1. AgBiO2 (Aem2): optB86b-vdW formation energy -0.85 eV per atom
2. N₆Nb₂Ta₂Ti (C2/m, No. 12): DFT-PBEsol formation energy -1.36 eV per atom
3. Cr₃Fe₃N₁₆W₈ (P3̄m1, No. 164): DFT-r2SCAN formation energy -0.54 eV per atom
4. Ba₆Ga₂Mg₂O₃₀OsSr₄Ta₂W₃ (Immm, No. 71): r2SCAN+U formation energy -2.92 eV per atom
5. AgBaP (P6₃/mmc, No. 194): r2SCAN+rVV10 formation energy -0.89 eV per atom
6. KS₃U (Pnma, No. 62): DFT-r2SCAN formation energy -1.61 eV per atom
7. AgCs₃GaSb₃Zn (P6̄, No. 174): HSE06+D3 formation energy -0.41 eV per atom
8. Cs2Te2S (Cc): r2SCAN+rVV10 formation energy -0.96 eV per atom
9. BMnSi (I4mm, No. 107): DFT-r2SCAN formation energy -0.09 eV per atom
10. GeMgMn (P4/nmm, No. 129): DFT-r2SCAN formation energy -0.30 eV per atom
11. AsCoTe (P2₁3, No. 198): r2SCAN+rVV10 formation energy -0.23 eV per atom
12. alumotantite (aluminum orthotantalate): DFT-r2SCAN formation energy -3.21 eV per atom
13. BeGeTi (P6₃/mmc, No. 194): DFT-PBEsol formation energy -0.48 eV per atom
14. Mg₇Mn₃O₁₃V₃ (R3, No. 146): DFT-r2SCAN formation energy -2.54 eV per atom
15. ZrTiRu2Rh2Al2 (P-4m2): DFT-HSE06 formation energy -1.19 eV per atom
16. γ-B₄NiO₇: r2SCAN+U formation energy -2.42 eV per atom